{"compound": "ordered Hf0.5Ti0.5", "space_group": "C2/m, No. 12", "method": "WC", "remark": "doubtful: it includes the strain energy of another functional's geometry", "energy of mixing from Hf and Ti in the P63/mmc structure [meV/atom]": 37.35}
{"compound": "Hf3Ti", "space_group": "Imm2", "method": "PET-OMat-S (machine-learned potential)", "energy of mixing from Hf and Ti in the P63/mmc structure [meV/atom]": 30.16}